Computed values

Task: estimate the DFT-LDA result for TiPtSe₂Te₂ in P-3m1 (at 3 GPa).
Answer: magnetic moment 0.0 μ_B/atom

Q: What does DFT (PBE) give for Lu₂CoZrO₆ in Fm-3m (remark: doubtful)?
A: The magnetic moment is 0.1 μ_B/atom.

Task: estimate the RPBE result for MnZn₃ in P4/mmm.
Answer: magnetic moment 0.0 μ_B/atom

Q: What does DFT (PBE) give for Fe₃RhCo₂ in Pmma (-0.8% uniaxial strain along [001])?
A: The magnetic moment is 2.2 μ_B/atom.

Task: estimate the optB86b-vdW+U result for Sr₂ZrMnO₆ in P4/mmm (remark: not the ground state).
Answer: magnetic moment 0.3 μ_B/atom

Q: What does r2SCAN meta-GGA give for Ba₃YFeO₆ in R-3c?
A: The magnetic moment is 0.5 μ_B/atom.

Task: estimate the DFT (PBEsol) result for TaMn₃Zn₄ in Cmmm (+0.75% biaxial strain in the (100) plane).
Answer: magnetic moment 1.0 μ_B/atom

Task: estimate the DFT (PBEsol) result for Ba2FeTe3 in P-6.
Answer: magnetic moment 0.7 μ_B/atom